Compound & System & Method & Remark & Free-energy increase ΔG at 25 °C between the two states identified by ωB97M-V as setting the barrier [kJ mol⁻¹] \\
\hline
the aqueous cleavage of the Ga-N bond of [Ga(OH)3-NH2]⁻ (a cluster model of GaN in an alkali) by OH⁻ & 3 further explicit waters, etchant at 1 mol/L, hydrolysis & B3LYP-D4/C-PCM & this method missed its lab check; continuum solvation is poor at so high a charge; the metal has fewer neighbors than in many solids, so may react far more easily than its film; the metal may hold too few waters; ωB97M-V's barriers on metals are below measured ones & 14.0 \\
acid hydrolysis of the Si–C bond in Si(OH)F$_2$-CH$_2$SiH$_3$ (a cluster model of SiC or SiCO) by H$_3$O⁺ in aqueous solution & explicit solvation by 3 further H2O, 1 mol dm⁻³ etchant, by an associative mechanism & B3LYP-D4/C-PCM & this method missed its lab check; probably too high, as the hydronium must stay beside the bond & 198.8 \\
rupture of the silicon–silicon bond in a Si(SiH$_3$)(OH)$_2$-SiH$_3$ cluster representing silicon by two molecules of HF in aqueous medium & 3 additional explicit water molecules, 1 M preassociated etchant, associative pathway & B3LYP-D4/C-PCM & this method missed its lab check & 91.2 \\
hydrolytic cleavage in water of the germanium–hydrogen bond of germanium modeled as a GeH(GeH$_3$)$_2$–H cluster & +3 explicit H2O, pure H2O, direct, no adduct & B3LYP-D4/C-PCM & this method missed its lab check; ωB97M-V's barriers for Ge and SiGe are far above those from measured etch rates & 190.2 \\